Calculated properties

[DFT-LDA] MoTiSi2 in P2_1/m, monoclinic, (010) facet, t_film = 5.9 Å: average nearest-neighbor distance ⟨d_NN⟩ = 2.423 Å, geometric slab thickness excluding atomic radii = 4.157 Å, shortest interatomic distance = 2.379 Å
[PBE+D3(BJ)] ordered Sb2Se1.5Te1.5 in Pm, monoclinic: cell volume per atom = 28.8 Å³ per atom
[PBE+D3(BJ)] β-gallium sesquioxide: calculated band gap = 2.03 eV [expt.: band gap = 4.9 eV (bulk)]
[PET-OMat-S (machine-learned potential)] phenacite-type trigermanium tetranitride, (0001) facet, t_film = 4.6 Å: specific surface energy = 2.00 J m⁻²
[r2SCAN meta-GGA] Ga3AlO6 in R3, Zn substituting for Ga (site 1 of 3), 1 in 12: ΔE_sub = 3.20 eV
[vdW-DF-cx] PdNi in Pmmn, (001) surface, 10.8 Å film: net spin moment = 0.55 μB/atom
[LAK] PbMgO2 in P4/nmm, tetragonal, (100) facet, t_film = 4.0 Å: ionisation energy = 4.86 eV
[MS2] SnSb2Te4 in R-3m, sheet, 2 layers: calculated smallest direct gap = 0.351 eV
[GGA-PBEsol] MnPtSb in F-43m, (110) surface, 6.5 Å film: WF = 4.61 eV
[GGA-PBEsol] Al2CuS4, neutral sulfur vacancy (V(S)) (next to 3 Cu) in a sheet, simulation box of 28 atoms: thickness d from the bottommost to the topmost atom = 9.161 Å, avg. 1NN radial relaxation around the defect (+ outward, − inward) = 0.563 Å, maximum host-atom displacement = 0.563 Å
[r²SCAN+D3(BJ)] ordered AlAs0.25P0.25Sb0.5 in P-42m, tetragonal: m_e* = 0.22 mₑ
[MEAM (force field)] Cu2Ni in Fm-3m, cubic, (111) facet, t_film = 12.7 Å: specific surface energy = 0.94 J m⁻²